orthorhombic URuGe (Pnma, orthorhombic) by r2SCAN meta-GGA => max. atomic moment 1.65 Bohr magnetons, magnetic polarization J 0.00 T, absolute value of the spin polarization at E_F 0.0 %, energetic preference for ferromagnetism over the lowest-lying alternative ordering -7 meV per magnetic atom
HgMnF6 (R-3) by r2SCAN+U => max. atomic moment 2.51 Bohr magnetons, magnetic polarization J 0.33 T, energetic preference for ferromagnetism over the lowest-lying alternative ordering 1 meV per magnetic atom
cubic MnRhBe2 (Fm-3m, cubic) by r2SCAN meta-GGA => max. atomic moment 3.31 Bohr magnetons, magnetic polarization J 0.92 T, absolute value of the spin polarization at E_F 48 %, energetic preference for ferromagnetism over the lowest-lying alternative ordering 49 meV per magnetic atom
rhombohedral Dy2TiAl3 (R-3m, rhombohedral) by r2SCAN meta-GGA (remark: 4f moments left out) => max. atomic moment 0.66 Bohr magnetons, magnetic polarization J 0.00 T, absolute value of the spin polarization at E_F 0.0 %, energetic preference for ferromagnetism over the lowest-lying alternative ordering -18 meV per magnetic atom